First-principles data

WAs₂ (C2/m), (001) biaxial strain, ε∥ = +1%, ε⊥ = 0
functional: optB86b-vdW
D(E) averaged from about 0.2 eV below to about 0.2 eV above EF: 0.412 states/eV per atom